DFT results

ωB97M-V//ωB97X-D3(BJ) gives the reactant complex of the gas-phase reaction Mo(MeCp)(CO)(NO) + Si(OH)(NH2)3 → MoH(OSi(NH2)3)(MeCp)(CO)(NO) (singlet; second reactant: a molecular model of a silanol on nitride; surface modeled: silicon nitride) (remark: not checked against measurements) an enthalpy at 298 K relative to the separated reactants of -162.3 kJ/mol. HSE gives a Si dangling bond (backed by three Si, a centre of the Pb family) near the interface of SiO2 on a Si(110) substrate (0.7 Å into the Si from interface 2, total charge 0, reaction: Si• + HF → Si-F + H) (remark: one path at one site in one model; the released atom ends up bonded, not free; an end point may not be fully relaxed; not checked against measurements) an energy of the final state relative to the neutral dangling bond alone and HF in the gas of 0.21 eV and a reaction energy from separated reactants to separated products of 0.60 eV.